Task: estimate the PBEsol result for a thin (11-20)-oriented layer of BaSn5 (about 8 Å thick, with Ge for the outermost Sn).
Answer: workfunction 3.53 eV

Q: What does PBE give for the (100) surface of TaRuN in P4/nmm (7.6 Å film)?
A: The mean nearest-neighbour (NN) spacing is 2.126 Å, the film thickness measured between the outermost atomic centers is 6.084 Å and the closest atom–atom distance is 1.958 Å.

Task: estimate the PET-OMat-S (machine-learned potential) result for cubic Al12Cu3Pt in Im-3m.
Answer: VRH shear modulus G 20.40 GPa, Hill Young's modulus EH 57.51 GPa, highest Γ-point phonon frequency of the simulation cell 336.6 1/cm, excess enthalpy over a mechanical mixture of Pm-3m CuAl3 and Pm-3m PtAl3 5.561 meV atom⁻¹, Poisson's ratio (Hill) 0.410 and polycrystalline longitudinal elastic wave velocity vl 5.218 km/s

Task: estimate the HSE06@PBE result for orthorhombic ordered AlP0.2As0.8 in Imm2.
Answer: calculated lowest direct bandgap 2.118 eV

Q: What does r2SCAN give for rhombohedral C4Ti3W in R-3m?
A: The D(E) averaged from about 0.4 eV below to about 0.4 eV above EF is 0.253 states/eV per atom.

Q: What does PW91 give for a freestanding sheet of 2H-S2Ta in P6_3/mmc (4 layers)?
A: The D(E) averaged from about 0.2 eV below to about 0.2 eV above EF is 0.742 states/eV per atom.

Q: What does HSE06 give for a sheet of BiSbI2Br4?
A: The electron affinity is 4.07 eV.

Q: What does r2SCAN give for orthorhombic ordered K0.5Na0.5Ta0.5Nb0.5O3 in Pmmm?
A: The electron effective mass m* is 0.42 m₀.